Computed values

formula; symmetry; system; theory; remark; result
(100) Cu4Al3 surface; C2/m, no. 12; 8.4 Å film; PW91; -; N(E) within ~0.2 eV of EF 0.308 states/eV per atom
Ga5AlN6; Cm, no. 8; V_Ga^{0} (site 4 of 5), 36-atom cell, from the pure elements; PBE+D4; doubtful: it includes the strain energy of another functional's geometry; defect formation energy 7.37 eV
Ti2N2O; Cc, no. 9; -; MACE-MPA-0 (machine-learned potential); -; volume 10.7 Å3/atom
MgHg3S4; P3m1, no. 156; -; r²SCAN+D4; -; B0 60 GPa
LaNi2As2; Cmme, no. 67; Zn_Ni (4-fold site), 1 in 12; MS2; -; N(E) within ~0.4 eV of EF 0.418 states/eV per atom
(010) β-ZrSi surface; -; 10.0 Å film; DFT-PBE; -; surface energy σ 1.99 J/m^2
(010) MgCd2C3N6 surface; C2/m, no. 12; 10.3 Å film; DFT (LDA); -; E_vac − E_CBM 3.14 eV
Mg2AsCl; R3m; (11-20) surface, 6.5 Å film; DFT-HSE06; -; calculated bandgap 1.32 eV